{"compound": "one Pt atom on a free-standing graphene monolayer with a divacancy and 4 substitutional O at its rim", "method": "RPBE on r2SCAN+rVV10 geometries", "remark": "not checked against measurements", "through-plane migration barrier across the sheet from the landing site [eV]": 2.34}
{"compound": "one In atom on free-standing monolayer 1H-MoS2 with a vacancy of one Mo and all its six S neighbours", "method": "r2SCAN+rVV10", "remark": "not checked against measurements; the empty opening is metastable; the atom falls into the opening, which then holds it; leaving the opening costs more", "through-plane migration barrier across the sheet from the landing site [eV]": 0.00}
{"compound": "one Ru atom on free-standing graphene with a six-atom hole (one ring) whose 6 rim atoms each carry one F", "method": "RPBE on r2SCAN+rVV10 geometries", "remark": "not checked against measurements; a trap on the path costs more to leave; the highest hop lies on one face, not in the crossing", "through-plane migration barrier across the sheet from the landing site [eV]": 1.14}
{"compound": "GaSe monolayer, free-standing, with one top-side Se point vacancy and one Pt atom", "method": "rev-vdW-DF2 on r2SCAN+rVV10 geometries", "remark": "not checked against measurements; the path crosses beside the opening; a trap on the path costs more to leave; from below, a trap on the path costs more to leave", "Ea for penetration of the sheet from above, from the landing site [eV]": 2.83, "activation energy for passing through the sheet from below, starting from the landing site [eV]": 0.26}
{"compound": "Sb adatom on free-standing 1H-MoSe2 monolayer with a Mo monovacancy", "method": "r2SCAN+rVV10", "remark": "not checked against measurements; the top is a crossing of two electronic states; a trap on the path costs more to leave; assumes that the spin changes freely; leaving the opening costs more", "through-plane migration barrier across the sheet from the landing site [eV]": 1.15}
{"compound": "one Cu atom on free-standing pristine monolayer h-BN, at 2% biaxial tension", "method": "r2SCAN+rVV10", "remark": "not checked against measurements", "through-plane migration barrier across the sheet from the landing site [eV]": 6.14}
{"compound": "one Au atom on suspended single-layer 1H-MoSe2 with a vacancy cluster of one Mo plus three nearest-neighbour Se atoms, cut from the top face", "method": "r2SCAN+rVV10", "remark": "not checked against measurements; a trap on the path costs more to leave; from below, a trap on the path costs more to leave; leaving the opening costs more", "Ea for penetration of the sheet from above, from the landing site [eV]": 0.16, "activation energy for passing through the sheet from below, starting from the landing site [eV]": 0.04}
{"compound": "one Ru atom on a substrate-free 1H-MoS2 single layer with an isolated S vacancy in the upper atomic plane of S", "method": "HSE06+rVV10 on r2SCAN+rVV10 geometries", "remark": "not checked against measurements; assumes that the spin changes freely", "Ea for penetration of the sheet from above, from the landing site [eV]": 4.29, "activation energy for passing through the sheet from below, starting from the landing site [eV]": 2.17}
{"compound": "single Zn atom on suspended 1H-MoS2 monolayer with a 21.8° 5-7 tilt grain boundary having S-S bonds", "method": "RPBE on r2SCAN+rVV10 geometries", "remark": "not checked against measurements; the saddle is unconfirmed; a trap on the path costs more to leave", "through-plane migration barrier across the sheet from the landing site [eV]": 0.65}
{"compound": "single Sb atom on unsupported 1H-phase MoTe2 monolayer with one substitutional O at an upper-face Te site", "method": "HSE06+rVV10 on r2SCAN+rVV10 geometries", "remark": "not checked against measurements; assumes that the spin changes freely", "Ea for penetration of the sheet from above, from the landing site [eV]": 1.80, "activation energy for passing through the sheet from below, starting from the landing site [eV]": 1.61}
{"compound": "one Fe atom on a substrate-free 1H-MoSe2 single layer with an isolated Se vacancy in the upper atomic plane of Se", "method": "RPBE on r2SCAN+rVV10 geometries", "remark": "not checked against measurements", "Ea for penetration of the sheet from above, from the landing site [eV]": 2.53, "activation energy for passing through the sheet from below, starting from the landing site [eV]": 0.70}
{"compound": "isolated Ni atom on suspended defect-free single-layer 2H-MoS2, strained 4% biaxially in tension", "method": "HSE06+rVV10 on r2SCAN+rVV10 geometries", "remark": "not checked against measurements", "through-plane migration barrier across the sheet from the landing site [eV]": 1.84}
{"compound": "single Zr atom on freestanding h-BN monolayer with a 21.8° tilt grain boundary of pentagon-heptagon (5-7) pairs containing B-B bonds", "method": "HSE06+rVV10 on r2SCAN+rVV10 geometries", "remark": "not checked against measurements; assumes that the spin changes freely", "Ea for penetration of the sheet from above, from the landing site [eV]": 2.97, "activation energy for passing through the sheet from below, starting from the landing site [eV]": 3.48}
{"compound": "GaSe monolayer, free-standing, with one top-side Se point vacancy and one Cu atom", "method": "rev-vdW-DF2 on r2SCAN+rVV10 geometries", "remark": "not checked against measurements; a trap on the path costs more to leave; from below, a trap on the path costs more to leave; leaving the opening costs more", "Ea for penetration of the sheet from above, from the landing site [eV]": 1.14, "activation energy for passing through the sheet from below, starting from the landing site [eV]": 0.07}
{"compound": "one Fe atom on a free-standing graphene monolayer with a divacancy and 4 substitutional O at its rim", "method": "RPBE on r2SCAN+rVV10 geometries", "remark": "not checked against measurements; a lower path may be missing; a trap on the path costs more to leave; assumes that the spin changes freely", "through-plane migration barrier across the sheet from the landing site [eV]": 0.82}
{"compound": "single Ti atom on freestanding 1T-PtSe2 monolayer with two Se vacancies at nearest sites on opposite faces", "method": "r2SCAN+rVV10", "remark": "not checked against measurements; may not be converged; a trap on the path costs more to leave", "through-plane migration barrier across the sheet from the landing site [eV]": 0.40}